ScTi3C4 in Cmmm by MACE-MPA-0 (machine-learned potential) => formation energy from the elements -0.73 eV per atom